Calculations on the reactant complex of the gas-phase abstraction Ti(CH3)Cl3 + SiCl3 → Ti(CH3)Cl2 + SiCl4 (doublet) with PBE0-D3(BJ)//ωB97X-D3(BJ) (remark: not checked against measurements) yield a relative enthalpy at 298 K (vs. separated reactants) of -24.4 kJ/mol.

Calculations on the reactant complex of the gas-phase reaction Mo(N(CH3)2)4 + C6H5OH → Mo(OC6H5)(N(CH3)2)3 + HN(CH3)2 (singlet; second reactant: a molecular model of a phenolic hydroxyl; surface modeled: an oxidised carbon mask, or a resist) with r2SCAN-D4//ωB97X-D3(BJ) (remark: not checked against measurements) yield a relative enthalpy at 298 K (vs. separated reactants) of -34.9 kJ/mol.

Calculations on the reactant complex of the gas-phase abstraction Cu(Me-amd) + O → Cu(CH3NC(CH3)NCH2) + OH (triplet; Me-amd: N,N'-dimethylacetamidinate) with ωB97M-V//ωB97X-D3(BJ) (remark: not checked against measurements) yield a relative enthalpy at 298 K (vs. separated reactants) of -248.4 kJ/mol.

Calculations on the reactant complex of the gas-phase protolysis SiH(N(CH3)2)3 + HCl → SiHCl(N(CH3)2)2 + HN(CH3)2 (singlet state) with r2SCAN-D4//ωB97X-D3(BJ) (remark: not checked against measurements) yield a relative enthalpy at 298 K (vs. separated reactants) of -49.0 kJ/mol.

Calculations on the reactant complex of the gas-phase protolysis Ta(CH3)3Cl2 + PH3 → Ta(CH3)2(PH2)Cl2 + CH4 (singlet) with r2SCAN-D4//ωB97X-D3(BJ) (remark: not checked against measurements) yield a relative enthalpy at 298 K (vs. separated reactants) of 1.4 kJ/mol.

Calculations on the reactant complex of the gas-phase reaction MoO2(acac)2 + cyclo[NHSiH2NHSiH2] → MoO2(cyclo[NSiH2NHSiH2])(acac) + Hacac (singlet; second reactant: a molecular model of a silazane ring of two Si; surface modeled: silicon nitride; Hacac: acetylacetone (enol), acac: acetylacetonate) with ωB97M-V//ωB97X-D3(BJ) (remark: not checked against measurements; a structure keeps a stray imaginary mode) yield a relative enthalpy at 298 K (vs. separated reactants) of -32.4 kJ/mol.

Calculations on the product complex of the gas-phase protolysis Ru(dmpd)2 + CH3OH → Ru(CH3O)(dmpd) + Hdmpd (singlet; Hdmpd: 2,4-dimethyl-1,3-pentadiene, dmpd: 2,4-dimethylpentadienyl) with r2SCAN-D4//ωB97X-D3(BJ) (remark: not checked against measurements) yield a relative enthalpy at 298 K (vs. separated reactants) of 24.8 kJ/mol.

With PW6B95-D3(BJ)//ωB97X-D3(BJ), we obtain for the product complex for the gas-phase protonolysis reaction RhCl(CO)2 + HBr → RhBr(CO)2 + HCl (singlet state) (remark: not checked against measurements) a relative enthalpy at 298 K (vs. separated reactants) of -92.3 kJ/mol.

With PBE0-D3(BJ)//ωB97X-D3(BJ), we obtain for the product complex for the gas-phase protonolysis reaction WCl4F + HF → WCl3F2 + HCl (doublet spin state) (remark: not checked against measurements; strong spin-orbit coupling is left out) a relative enthalpy at 298 K (vs. separated reactants) of -43.8 kJ/mol.

Calculations on the reactant adduct in the vapor-phase protolysis step Ti(CH3)(NH2)Cl2 + NH3 → Ti(CH3)(NH2)2Cl + HCl (singlet state) with PW6B95-D3(BJ)//ωB97X-D3(BJ) (remark: not checked against measurements) yield a relative enthalpy at 298 K (vs. separated reactants) of -55.6 kJ/mol.

With r2SCAN-D4//ωB97X-D3(BJ), we obtain for the product complex of the gas-phase ligand exchange Sn(N(CH3)2)4 + Al(CH3)3 → Sn(N(CH3)2)3(CH3) + Al(N(CH3)2)(CH3)2 (singlet state) (remark: not checked against measurements) a relative enthalpy at 298 K (vs. separated reactants) of -209.7 kJ/mol.

With r2SCAN-D4//ωB97X-D3(BJ), we obtain for the reactant complex of the gas-phase insertion RuCl2(CO)3 + SiF2 → Ru(SiClF2)Cl(CO)3 (singlet) (remark: not checked against measurements) a relative enthalpy at 298 K (vs. separated reactants) of -91.1 kJ/mol.